Simulation summary

LaYGaZn (space group F-43m), at the lattice parameters of LaYGaAl by OFR2 -> density of states within about 0.2 eV of the Fermi level 0.820 states/eV per atom, mean Fermi velocity 2.983 10⁵ m/s
GeSSe (space group I212121) by PBEsol -> shear modulus (Hill average) 12.64 GPa, Young's modulus (Hill average) 31.28 GPa, Poisson's ratio (Hill average) 0.237, longitudinal speed of sound in a polycrystal 3.013 km/s, transverse speed of sound in a polycrystal 1.768 km/s
BePbZnCdS4 (space group I-4) by PBEsol -> hole mass (harmonic mean over directions) 0.511 m_e, highest zone-centre vibration of the computed cell 512.1 cm⁻¹
Zn6Se5O (space group Pm), at the lattice parameters of Zn6S5O by r²SCAN50+SOC -> computed smallest direct gap 3.698 eV